crystal & case & theory & remark & EB(W 4f7/2) (EF = 0, calibrated to one experimental line) [eV] & binding energy offset of the tungsten 4f7/2 photoemission peak from the substrate's own peak [eV] \\
\hline
bare W(110) & surface W atom (bonded to 10 W, and to C and Ru of the adsorbate; 0.1 Å above the adsorbate-free surface's top heavy atom) beside reacted tricarbonyl(1,3-cyclohexadiene)ruthenium (split into C8H8O2Ru (on W) and CO (on W)), coverage 0.88 per nm² & PBEsol ΔSCF on r2SCAN+rVV10 geometries & its lab check passed, but had no case like this; other products may be lower & 31.37 & -0.02 \\